Calculated properties

Formula & Symmetry & System & Functional & Remark & Electrical resistivity at 300 K [μΩ cm] & expt. \\
\hline
Pd5SnSi & No. 123 & - & DFT (PBEsol) & - & 12.5 & - \\
TiVInC & No. 186 & - & DFT (PBEsol) & - & 39.9 & - \\
epsilon-Fe2N-type ditungsten carbide & - & - & r2SCAN meta-GGA & - & 46.9 & W2C (phase not stated): resistivity 76 μΩ cm \\
Ca2CuAl3 & No. 166 & - & DFT (PBEsol) & - & 15.9 & - \\
Rh3Sn & No. 221 & with the lattice vectors of Ni3Sn & DFT (PBEsol) & - & 9.5 & - \\
Sc4Zr & No. 87 & - & DFT (PBEsol) & - & 69.3 & - \\
LaScTe & P4/nmm & - & r2SCAN meta-GGA & - & 38.2 & - \\
TaNiGe & No. 186 & - & r2SCAN meta-GGA & - & 35.6 & - \\
tantalum (Ta) & No. 229 & - & DFT (PBEsol) & - & 12.5 & resistivity 13.5 μΩ cm (bulk) \\
IrCuAl4 & No. 12 & - & DFT (PBEsol) & - & 19.3 & - \\
Ta2HfB6 & No. 191 & with the lattice vectors of Ta2NbB6 & r2SCAN meta-GGA & - & 7.4 & - \\
Zr3Pd & No. 223 & - & DFT (PBEsol) & doubtful & 73.0 & - \\
VNbC2 & P-6m2 & on the lattice of TaNbC2 & r2SCAN meta-GGA & - & 38.0 & - \\
Ca2CuZn3 & No. 166 & - & r2SCAN meta-GGA & - & 16.5 & - \\
BaCaAuAg & Amm2 & - & DFT (PBEsol) & - & 23.7 & - \\
Zr3B4 & No. 71 & - & DFT (PBEsol) & - & 17.1 & - \\